Calculated properties

monoclinic Pa-Ni-Ag compound PaNiAg$_{4}$ (space group P2/m) by r2SCAN meta-GGA (remark: the magnetic order is undecided) -> magnetic moment 0.02 μB per atom